Simulation summary

Compound & Case & Method & Remark & ΔE‡ (forward) [eV] \\
\hline
a Si dangling bond (backed by three O) near the interface of SiO2 on the polar faces of 4H-SiC & 4.6 Å into the amorphous SiO2 from interface 1, the Si face, (0001), of 4H-SiC against SiO2, total charge 0, reaction: Si-H + H2S → Si-SH + H2 & r2SCAN meta-GGA & one path at one site in one model; an end point may not be fully relaxed; not checked against measurements & 1.98 \\